{"compound": "NdPtAl3", "space_group": "I4mm", "method": "r2SCAN", "energy given off on taking up solid Mg [eV per Mg atom]": 0.07, "mass that the first step takes up as Mg [%]": 11.6}
{"compound": "orthorhombic CaZrO3(010) on orthorhombic Sr3Sn2O7(100)", "method": "r2SCAN+rVV10 with HSE06 band edges", "valence offset (film less substrate) [eV]": -0.0312, "conduction offset (film less substrate) [eV]": 1.47}
{"compound": "bilayer with MoO3 on top of Cu2WS4", "method": "HSE06 with r2SCAN's spin-orbit shift", "remark": "unreliable, as it has next to no gap", "calculated lower sheet's gap [eV]": 2.48, "calculated upper sheet's gap [eV]": 3.04}
{"compound": "bilayer with PtTeS on top of MoTeS", "method": "r2SCAN+rVV10", "binding energy [meV/Å²]": 16.9, "spacing [Å]": 3.22, "interface dipole [eV]": 0.124}